crystal, functional, density [g/cm³], measured
maricite-type sodium iron(II) phosphate, r2SCAN+U, 3.55, "density 3.66 g/cm³ (maricite, measured specific gravity, natural mineral)"